Calculated properties

Q: What does DFT-PBEsol give for wurtzite GaN containing 16.7 at.% boron relative to total cations ((0001) thin film under +2% biaxial strain, one quasirandom Ga₄₀B₈N₄₈ supercell, monodomain state) (remark: not checked against measurements)?
A: The elastic constant C11 is 322 GPa, the elastic constant C12 is 96 GPa, the elastic constant C13 is 91 GPa, the elastic constant C33 is 389 GPa and the elastic constant C44 is 105 GPa.

Q: What does r²SCAN+rVV10 give for ZrO₂ (polar orthorhombic Pca2₁) doped with Pb on 6.25% of the cation sublattice and charge-balanced by vacancies on 3.12% of O sites (mechanically free, single Zr₃₀Pb₂O₆₂ SQS, monodomain, long axis as 1, polarization as 3, sign of P taken from the fluorite reference) (remark: not checked against measurements)?
A: The elastic constant C11 is 335 GPa, the elastic constant C22 is 327 GPa, the elastic constant C33 is 328 GPa, the elastic constant C23 is 109 GPa, the elastic constant C13 is 95 GPa and the elastic constant C12 is 121 GPa.

Task: estimate the DFT-r2SCAN result for wurtzite Al0.75Sc0.25N with La on 16.7% of the cation sites (stress-free, one quasi-random Al28Sc12La8N48 cell, single domain) (remark: not checked against measurements).
Answer: elastic constant C11 220 GPa, elastic constant C12 126 GPa, elastic constant C13 112 GPa, elastic constant C33 215 GPa and elastic constant C44 66 GPa

Task: estimate the r²SCAN+rVV10 result for polar orthorhombic (Pca21) Hf0.5Zr0.5O2 with Be on 3.12% of the cation sites and compensating vacancies on 1.56% of the O sites ((001) film at +2% biaxial strain, one quasi-random Zr16Hf15BeO63 cell, single domain, axis 1 the long one and 3 along the polarization as counted from fluorite) (remark: not checked against measurements).
Answer: elastic constant C11 257 GPa, elastic constant C22 360 GPa, elastic constant C33 344 GPa, elastic constant C23 107 GPa, elastic constant C13 72 GPa and elastic constant C12 79 GPa

Task: estimate the DFT-HSE06 result for wurtzite AlN with Be on 8.33% of the cation sites and Ge on 8.33% of the cation sites (stress-free, one quasi-random Al40Be4Ge4N48 cell, single domain) (remark: not checked against measurements).
Answer: elastic constant C11 402 GPa, elastic constant C12 137 GPa, elastic constant C13 107 GPa, elastic constant C33 373 GPa and elastic constant C44 121 GPa

Task: estimate the DFT-r2SCAN result for AlN (wurtzite), Si content 6.25% of cation sites, compensating cation vacancies 2.08% of cation sites ((0001) thin film under -3% biaxial strain, one quasirandom Al₄₄Si₃N₄₈ supercell, monodomain state) (remark: not checked against measurements).
Answer: elastic constant C11 455 GPa, elastic constant C12 180 GPa, elastic constant C13 107 GPa, elastic constant C33 458 GPa and elastic constant C44 107 GPa

Task: estimate the DFT-PBEsol result for wurtzite-type AlN with zinc substituted on 8.33% and vanadium on 4.17% of the cation sites (zero pressure, one Al₄₂Zn₄V₂N₄₈ SQS, single-domain state) (remark: not checked against measurements).
Answer: elastic constant C11 354 GPa, elastic constant C12 134 GPa, elastic constant C13 110 GPa, elastic constant C33 331 GPa and elastic constant C44 101 GPa

Q: What does DFT (LDA) give for wurtzite ZnO containing 66.7 at.% magnesium relative to total cations (zero pressure, one Mg₃₂Zn₁₆O₄₈ SQS, single-domain state) (remark: not checked against measurements)?
A: The elastic constant C11 is 208 GPa, the elastic constant C12 is 119 GPa, the elastic constant C13 is 108 GPa, the elastic constant C33 is 166 GPa and the elastic constant C44 is 50 GPa.